First-principles data

At the DFT (r2SCAN) level, a Ga atom (bonded to 4 O; 2.48 Å from the defect) at interstitial H (charge -1; as H on metal; nearest metals Zn at 1.6 Å, Zn at 1.7 Å, Ga at 2.5 Å, Ga at 2.8 Å and In at 3.5 Å) in amorphous InGaZnO4 (remark: not checked against measurements; a learned potential made the glass; usually not the lowest form at this charge; includes a lasting rearrangement of the glass; without the cell's charged background, about 0.2 eV higher per unit of positive charge; with the core hole its sign may differ) shows an initial-state chemical shift of the Ga 1s binding energy from its mean in the defect-free film of 0.00 eV and an initial-state Ga 1s core-level binding energy shift relative to the same atom in the defect-free structure of -0.02 eV.